Computed values

formula & system & theory & remark & quadrupole coupling C_Q of ¹⁷O [MHz] & field-gradient asymmetry η \\
\hline
a-InGaZnO$_{4}$ obtained at a quenching rate of 3 K ps⁻¹ & O atom (bonded to 1 In and 2 Ga; 2.68 Å from the defect) at interstitial H (charge -1; as a hydroxyl; nearest metals Ga at 2.5 Å, Zn at 2.5 Å, In at 2.6 Å, In at 2.6 Å and Zn at 3.3 Å) & r²SCAN & such values missed their lab check; a learned potential made the glass; it may ionize in a larger cell; metals trap two of the electrons, and in HSE06 such forms are almost never as stable as charge +1 & 5.64 & 0.54 \\